rev-vdW-DF2 gives an isolated Hf adatom on the bare AlN(101̄0) surface (remark: the same calculation in r2SCAN+rVV10 missed its lab check on barriers; the adatom is metastable, as it's lower once it enters or rearranges the surface) an activation energy for adatom hopping along the easiest direction of 1.084 eV and a hopping diffusion barrier along the second easiest direction of 3.220 eV.